Simulation summary

Task: estimate the TPSS result for BaPbHgO₂Br₂ (Cm, no. 8) (remark: doubtful).
Answer: hole effective mass (harmonic mean over directions) 2.334 m_0